DFT results

PBE+D3(BJ) predicts that an isolated sheet of Hf$_{3}$TiS$_{8}$ (P$\bar{3}$m1) (2 monolayers) has a VBM depth below vacuum of 6.18 eV.
PBE gives the (001) surface of BaSi (Cmcm) (6.1 Å film) a DOS within ~0.2 eV of E$_{F}$ of 1.089 states/eV per atom.
r2SCAN+D3(BJ) gives an isolated sheet of Al$_{2}$SeS (R3m) (3 monolayers) (remark: doubtful) a CBM depth below vacuum of 4.09 eV.
r²SCAN predicts that a neutral P antisite on the As site in K$_{4}$ZnPAs (R3m) (28-atom host supercell, chemical potentials taken from the elemental phases) has a formation energy E$_{f}$ of 0.24 eV.